Calculated properties

tetragonal LaPt2Cd2 in I4/mmm, tetragonal | r2SCAN | crystal density: 11.40 g/cm^3 | formation energy with respect to competing phases: -11 meV/atom | cohesion energy: 4.28 eV atom⁻¹ | electronic density of states at the Fermi level N(EF): 0.45 per eV per atom
monoclinic MgBeF4 in C2/m, monoclinic | r2SCAN | magnetic moment: 0.00 μB/atom
tetragonal PaRh2B2C in I4/mmm, tetragonal | r2SCAN | magnetic moment: 0.11 μB/atom
Zr2N2Se in P63/mmc | r2SCAN | electronic contribution to the dielectric constant from r2SCAN: 9.34
TcRuZn in P-3m1 | a learned potential, which relaxed it where DFT didn't | V (MLIP-relaxed): 13.96 Å³ per atom | formation energy of the structure optimised solely with a machine-learnt potential: -0.046 eV atom⁻¹ | energy above the convex hull after relaxation with a machine-learned potential alone: 57 meV/atom
trigonal TlAlMo2O8 in P-3m1, trigonal | PBEsol | mean refractive index change per unit pressure: 23.52 10⁻³ per GPa | maximum stress-optic coefficient: 23.55 per TPa | maximum acousto-optic figure of merit M2 for longitudinal waves: 40.45 10⁻¹⁵ s³/kg | highest value of the Brillouin figure n⁷p²/(ρv): 636.7 10⁻⁹ m² s/kg
monoclinic KI2O5F in Pc, monoclinic | r2SCAN | electronic contribution to the dielectric constant from r2SCAN: 3.23
tetragonal Pb5Bi2O4F8 in I4/mmm, tetragonal | r2SCAN+rVV10 | crystal density: 8.64 g/cm^3 | formation energy with respect to competing phases: 25 meV/atom | cohesion energy: 4.16 eV atom⁻¹